Calculated properties

According to r²SCAN, an orthorhombic MgBe₂O₃(010) slab (space group Cmc2₁, No. 36) has a valence band maximum below the vacuum level of 6.6 eV.
According to r2SCAN+rVV10, an α-sodium cobalt oxide(10-14) slab (non-spin-polarized) has a valence band maximum below the vacuum level of 3.7 eV.